Simulation summary

PBE0-D3(BJ)/SMD//B3LYP-D4 predicts that aqueous Ga-As scission with HF as the etching species (Ga(OH)2(H2O)-AsH2 cluster for GaAs) (2 further explicit waters, etchant at 1 mol/L, a path on which the metal first binds the new group) (remark: this method missed its lab check; the change with temperature is unreliable; the metal has fewer neighbors than in many solids, so may react far more easily than its film; the metal may hold too few waters; ωB97M-V's barriers on metals are below measured ones) has a log10 k (Eyring, per bond, k in s⁻¹, 80 °C, 1 M etchant) of 2.7. ωB97M-V/C-PCM//B3LYP-D4 gives aqueous Si-Ge scission with HF as the etching species (Si(GeH3)(OH)2-GeH3 cluster for SiGe) (2 further explicit waters, etchant at 1 mol/L, associative path) (remark: this method missed its lab check; the change with temperature is unreliable; ωB97M-V's barriers for Ge and SiGe are far above those from measured etch rates) a log10 k (Eyring, per bond, k in s⁻¹, 80 °C, 1 M etchant) of 0.1. PBE0-D3(BJ)/SMD//B3LYP-D4 gives aqueous Hf-O scission with H3PO4 as the etching species (Hf(OH)3-OHf(OH)3 cluster for HfO2) (3 further explicit waters, etchant at 1 mol/L, a path on which the metal first binds the new group) (remark: this method missed its lab check; the metal has fewer neighbors than in many solids, so may react far more easily than its film; the metal may hold too few waters; ωB97M-V's barriers on metals are below measured ones; forms with a further bridge, which can be much lower, were left out) a log10 k (Eyring, per bond, k in s⁻¹, 25 °C, 1 M etchant) of 4.1. LC-ωPBE-D3(BJ)/SMD//B3LYP-D4 gives the aqueous cleavage of the Mo-O bond of MoO2(OH)-OMoO2OH (a cluster model of MoO3) by HCl (3 further explicit waters, etchant at 1 mol/L, its parts already together, a path on which the metal first binds the new group) (remark: this method missed its lab check; the change with temperature is unreliable; the metal has fewer neighbors than in many solids, so may react far more easily than its film; the metal may hold too few waters; ωB97M-V's barriers on metals are below measured ones; forms with a further bridge, which can be much lower, were left out) a log10 of the reaction rate per bond in 1/s from the Eyring equation at 80 °C with the preassociated etchant complex at 1 M of 6.3. LC-ωPBE-D3(BJ)/SMD//B3LYP-D4 predicts that the aqueous cleavage of the Ge-Si bond of GeH2-Si on an edge of a ten-atom cage cut from silicon and capped with H, as on a (100) face, with Si elsewhere (a cluster model of SiGe) by HF2⁻ (3 further explicit waters, etchant at 1 mol/L, direct path with no adduct) (remark: this method missed its lab check; the change with temperature is unreliable; ωB97M-V's barriers for Ge and SiGe are far above those from measured etch rates) has a log10 k (Eyring, per bond, k in s⁻¹, 80 °C, 1 M etchant) of -14.0. LC-ωPBE-D3(BJ)/SMD//B3LYP-D4 gives the oxidation of GeH3-SiH3 (cluster model of SiGe) at the Ge-Si bond by CH₃CO₃H in the presence of HF in water (3 further explicit waters, etchant at 1 mol/L, its parts already together, one-step oxidation) (remark: this method missed its lab check; the change with temperature is unreliable; ωB97M-V's barriers for Ge and SiGe are far above those from measured etch rates) a log10 of the reaction rate per bond in 1/s from the Eyring equation at 80 °C with the preassociated etchant complex at 1 M of -9.0. r2SCAN-D4/SMD//B3LYP-D4 gives Si–H bond cleavage in SiH2(OH)-H by HF2⁻ in aqueous solution (3 further explicit waters, etchant at 1 mol/L, associative path) (remark: this method missed its lab check; the change with temperature is unreliable) a log10 k (Eyring, per bond, k in s⁻¹, 80 °C, 1 M etchant) of 5.9. r2SCAN-D4/SMD//B3LYP-D4 predicts that the Si–O bond-breaking reaction of HF with the hafnium silicate cluster SiF3-OHf(OH)3 in water (3 further explicit waters, etchant at 1 mol/L, associative path) (remark: this method missed its lab check; the change with temperature is unreliable; the metal has fewer neighbors than in many solids, so may react far more easily than its film; the metal may hold too few waters; forms with a further bridge, which can be much lower, were left out) has a log10 k (Eyring, per bond, k in s⁻¹, 80 °C, 1 M etchant) of 7.2. LC-ωPBE-D3(BJ)/SMD//B3LYP-D4 gives the aqueous cleavage of the In-O bond of In(OH)2(H2O)-OSn(OH)3 (a cluster model of an oxide of In, Ga, Zn or Sn, such as IGZO or ITO) by H2O2 (keeping its O-O bond) (3 further explicit waters, etchant at 1 mol/L, a path on which the metal first binds the new group) (remark: this method missed its lab check; the change with temperature is unreliable; the metal has fewer neighbors than in many solids, so may react far more easily than its film; the metal may hold too few waters; ωB97M-V's barriers on metals are below measured ones; forms with a further bridge, which can be much lower, were left out) a log10 k (Eyring, per bond, k in s⁻¹, 80 °C, 1 M etchant) of 5.1. PBE0-D3(BJ)/SMD//B3LYP-D4 gives the aqueous cleavage of the Si-O bond of SiF3-OAl(OH)3⁻ (a cluster model of a silicate of Al) by F⁻ (3 further explicit waters, etchant at 1 mol/L, associative path) (remark: this method missed its lab check; the change with temperature is unreliable; continuum solvation is poor at so high a charge; the metal has fewer neighbors than in many solids, so may react far more easily than its film; the metal may hold too few waters; forms with a further bridge, which can be much lower, were left out) a log10 k (Eyring, per bond, k in s⁻¹, 80 °C, 1 M etchant) of 3.2. r2SCAN-D4/SMD//B3LYP-D4 gives the aqueous cleavage of the Si-N bond of SiCl(OH)2-NHSiH3 (a cluster model of nitride with leftover Cl) by H3PO4 with H3O⁺ (3 further explicit waters, etchant at 1 mol/L, its parts already together, associative path) (remark: this method missed its lab check; the change with temperature is unreliable; ωB97M-V's Si-N barriers are far below those from measured etch rates) a log10 of the reaction rate per bond in 1/s from the Eyring equation at 80 °C with the preassociated etchant complex at 1 M of 5.5 and a log10 of the reaction rate per bond in 1/s from the Eyring equation at 160 °C with the preassociated etchant complex at 1 M of 4.8.